crystal; case; method; remark; result
bond-breaking step MoO₂I₂* → MoOI₂* + oxygen adatom on molybdenum (110) with a preadsorbed CO density of 10.7 nm⁻²; 1.12 nm² of surface per periodic cell; optB88-vdW//rev-vdW-DF2; "the same calculation in rev-vdW-DF2 missed its lab check on clean surfaces' barriers; the saddle has no imaginary mode on a rigid slab"; "energy of the transition state relative to the gas-phase reactant -0.65 eV; energy of the transition state less that on the clean surface, both relative to the gas 5.10 eV"
NH₃* → NH₂* + H* step on the (101̄5) facet of Ru precovered with 0.6 p-cymene per nm²; 1.69 nm² cell, cymene: p-cymene; optB88-vdW//rev-vdW-DF2; "the same calculation in rev-vdW-DF2 missed its lab check on clean surfaces' barriers; the barrier may be too high, as the path starts above the reactants' lowest state; the search may have missed a lower arrangement of the layer; any barrier to entering the layer is left out"; energy of the transition state relative to the gas-phase reactant -0.34 eV
bond-breaking step CH₃CH₂OH* → CH₃CH₂O* + hydrogen adatom on iridium (111) with a preadsorbed PF₃ density of 2.9 nm⁻²; 1.03 nm² of surface per periodic cell; r2SCAN+rVV10//rev-vdW-DF2; "the same calculation in rev-vdW-DF2 missed its lab check on clean surfaces' barriers; any barrier to entering the layer is left out"; energy of the transition state relative to the gas-phase reactant -0.29 eV